Computed values

[r2SCAN + T-matrix and Boltzmann transport] wurtzite InN, Ga replacing In, neutral, defect concentration 1 × 10²⁰ cm⁻³ (remark: this method missed its lab check): mean rate of pure mass-difference scattering of phonons by defects at 0.5 THz = 0.0031 ns⁻¹, mean rate of pure mass-difference scattering of phonons by defects at 1 THz = 0.049 ns⁻¹, mean rate of pure mass-difference scattering of phonons by defects at 1.5 THz = 0.25 ns⁻¹, mean rate of pure mass-difference scattering of phonons by defects at 2 THz = 0.84 ns⁻¹, mean rate of pure mass-difference scattering of phonons by defects at 3 THz = 9.1 ns⁻¹, mean rate of pure mass-difference scattering of phonons by defects at 4 THz = 21 ns⁻¹
[HSE06 (partly with r2SCAN force constants) + T-matrix and Boltzmann transport] beta-Si3N4 [P63/m], O replacing N, N position 2c on the triad axis, defect charge +1, n_defect = 1 × 10²⁰ cm⁻³, carrier–phonon scattering omitted (remark: the same calculation in r2SCAN missed its lab check on dopants that give free carriers; this method makes the pure crystal's conductivity far too high): mean rate of pure mass-difference scattering of phonons by defects at 2 THz = 0.00063 ns⁻¹, mean rate of pure mass-difference scattering of phonons by defects at 3 THz = 0.0044 ns⁻¹, mean rate of pure mass-difference scattering of phonons by defects at 4 THz = 0.0091 ns⁻¹, mean rate of pure mass-difference scattering of phonons by defects at 6 THz = 0.072 ns⁻¹, mean rate of pure mass-difference scattering of phonons by defects at 8 THz = 0.43 ns⁻¹, mean rate of pure mass-difference scattering of phonons by defects at 12 THz = 4.3 ns⁻¹
[HSE06 (partly with r2SCAN force constants) + T-matrix and Boltzmann transport] zinc-blende GaAs [F-43m], Au on Ga's site, charge -2, no free-carrier scattering, 1e20 defects/cm³ (remark: the same calculation in r2SCAN missed its lab check on dopants that give free carriers; from a small supercell, whose images affect the defect strongly): mean rate of pure mass-difference scattering of phonons by defects at 0.5 THz = 0.038 ns⁻¹, mean rate of pure mass-difference scattering of phonons by defects at 1 THz = 1.0 ns⁻¹, mean rate of pure mass-difference scattering of phonons by defects at 1.5 THz = 20 ns⁻¹, mean rate of pure mass-difference scattering of phonons by defects at 2 THz = 69 ns⁻¹, mean rate of pure mass-difference scattering of phonons by defects at 3 THz = 25 ns⁻¹, mean rate of pure mass-difference scattering of phonons by defects at 4 THz = 7.9 ns⁻¹
[HSE06 (partly with r2SCAN force constants) + T-matrix and Boltzmann transport] 4H-SiC [P63mc], Be on Si's site, 4H polytype, hexagonal (h) Si site, charge -2, no free-carrier scattering, 1e20 defects/cm³ (remark: the same calculation in r2SCAN missed its lab check on dopants that give free carriers; the change in the bonds probably reaches beyond the atoms calculated): mean rate of pure mass-difference scattering of phonons by defects at 2 THz = 0.032 ns⁻¹, mean rate of pure mass-difference scattering of phonons by defects at 3 THz = 0.16 ns⁻¹, mean rate of pure mass-difference scattering of phonons by defects at 4 THz = 0.49 ns⁻¹, mean rate of pure mass-difference scattering of phonons by defects at 6 THz = 2.6 ns⁻¹, mean rate of pure mass-difference scattering of phonons by defects at 8 THz = 9.2 ns⁻¹, mean rate of pure mass-difference scattering of phonons by defects at 12 THz = 63 ns⁻¹
[r2SCAN + T-matrix and Boltzmann transport] zinc-blende AlAs, Fe replacing Al, q = -1, S = 4/2, without phonon–carrier scattering, n_def = 1×10²⁰ cm⁻³ (remark: this method missed its lab check on dopants that give free carriers; leaves out scattering by the defect's spin or reorientation): mean rate of pure mass-difference scattering of phonons by defects at 0.5 THz = 0.0024 ns⁻¹, mean rate of pure mass-difference scattering of phonons by defects at 1 THz = 0.044 ns⁻¹, mean rate of pure mass-difference scattering of phonons by defects at 1.5 THz = 0.31 ns⁻¹, mean rate of pure mass-difference scattering of phonons by defects at 2 THz = 1.7 ns⁻¹, mean rate of pure mass-difference scattering of phonons by defects at 3 THz = 13 ns⁻¹, mean rate of pure mass-difference scattering of phonons by defects at 4 THz = 7.6 ns⁻¹
[r2SCAN + T-matrix and Boltzmann transport] w-AlN, Sr replacing Al, [defect] = 1×10²⁰ cm⁻³, q = -1, ignoring scattering from mobile carriers (remark: this method missed its lab check on dopants that give free carriers): mean rate of pure mass-difference scattering of phonons by defects at 2 THz = 0.71 ns⁻¹, mean rate of pure mass-difference scattering of phonons by defects at 3 THz = 5.2 ns⁻¹, mean rate of pure mass-difference scattering of phonons by defects at 4 THz = 31 ns⁻¹, mean rate of pure mass-difference scattering of phonons by defects at 6 THz = 200 ns⁻¹, mean rate of pure mass-difference scattering of phonons by defects at 8 THz = 60 ns⁻¹, mean rate of pure mass-difference scattering of phonons by defects at 12 THz = 61 ns⁻¹
[r2SCAN + T-matrix and Boltzmann transport] β-Ga2O3 [C2/m], As replacing Ga, oct. Ga site, uncharged, defect conc. 1E20/cm³ (remark: this method missed its lab check; the longest shear waves are probably too slow): mean rate of pure mass-difference scattering of phonons by defects at 1 THz = 0.00045 ns⁻¹
[PBEsol (partly with r2SCAN force constants) + T-matrix and Boltzmann transport] rutile SnO2, Nb replacing Sn, [defect] = 1×10²⁰ cm⁻³, q = +1, ignoring scattering from mobile carriers (remark: the same calculation in r2SCAN missed its lab check on dopants that give free carriers; the change in the bonds probably reaches beyond the atoms calculated): mean rate of pure mass-difference scattering of phonons by defects at 1.5 THz = 0.047 ns⁻¹, mean rate of pure mass-difference scattering of phonons by defects at 2 THz = 0.18 ns⁻¹, mean rate of pure mass-difference scattering of phonons by defects at 3 THz = 2.0 ns⁻¹, mean rate of pure mass-difference scattering of phonons by defects at 4 THz = 6.0 ns⁻¹, mean rate of pure mass-difference scattering of phonons by defects at 6 THz = 5.2 ns⁻¹, mean rate of pure mass-difference scattering of phonons by defects at 8 THz = 7.9 ns⁻¹
[PBEsol (partly with r2SCAN force constants) + T-matrix and Boltzmann transport] wurtzite GaN [P63mc], W on Ga's site, charge +3, no free-carrier scattering, 1e20 defects/cm³ (remark: the same calculation in r2SCAN missed its lab check on dopants that give free carriers; from a small supercell, whose images affect the defect strongly): mean rate of pure mass-difference scattering of phonons by defects at 1 THz = 0.15 ns⁻¹, mean rate of pure mass-difference scattering of phonons by defects at 1.5 THz = 0.95 ns⁻¹, mean rate of pure mass-difference scattering of phonons by defects at 2 THz = 4.4 ns⁻¹, mean rate of pure mass-difference scattering of phonons by defects at 3 THz = 88 ns⁻¹, mean rate of pure mass-difference scattering of phonons by defects at 4 THz = 64 ns⁻¹, mean rate of pure mass-difference scattering of phonons by defects at 6 THz = 31 ns⁻¹
[PBEsol (partly with r2SCAN force constants) + T-matrix and Boltzmann transport] zinc-blende ZnTe, Cd replacing Zn, neutral, defect concentration 1 × 10²⁰ cm⁻³ (remark: the same calculation in r2SCAN missed its lab check; a lower structure may have been missed; this charge state may not be the stable one): mean rate of pure mass-difference scattering of phonons by defects at 0.5 THz = 0.015 ns⁻¹, mean rate of pure mass-difference scattering of phonons by defects at 1 THz = 0.65 ns⁻¹, mean rate of pure mass-difference scattering of phonons by defects at 1.5 THz = 9.6 ns⁻¹, mean rate of pure mass-difference scattering of phonons by defects at 2 THz = 6.1 ns⁻¹
[PBEsol (partly with r2SCAN force constants) + T-matrix and Boltzmann transport] MgO [Fm-3m], As on O's site, neutral, 1 unpaired electron, 1e20 defects/cm³ (remark: the same calculation in r2SCAN missed its lab check; leaves out scattering by the defect's spin or reorientation; sensitive to a small gap between the defect's levels): mean rate of pure mass-difference scattering of phonons by defects at 2 THz = 0.70 ns⁻¹, mean rate of pure mass-difference scattering of phonons by defects at 3 THz = 5.0 ns⁻¹, mean rate of pure mass-difference scattering of phonons by defects at 4 THz = 30 ns⁻¹, mean rate of pure mass-difference scattering of phonons by defects at 6 THz = 160 ns⁻¹, mean rate of pure mass-difference scattering of phonons by defects at 8 THz = 27 ns⁻¹, mean rate of pure mass-difference scattering of phonons by defects at 12 THz = 20 ns⁻¹
[HSE06 (partly with r2SCAN force constants) + T-matrix and Boltzmann transport] wurtzite ZnO [P63mc], V on Zn's site, charge +3, no free-carrier scattering, 1e20 defects/cm³ (remark: the same calculation in r2SCAN missed its lab check on dopants that give free carriers): mean rate of pure mass-difference scattering of phonons by defects at 1.5 THz = 0.040 ns⁻¹, mean rate of pure mass-difference scattering of phonons by defects at 2 THz = 0.13 ns⁻¹, mean rate of pure mass-difference scattering of phonons by defects at 3 THz = 1.5 ns⁻¹, mean rate of pure mass-difference scattering of phonons by defects at 4 THz = 4.0 ns⁻¹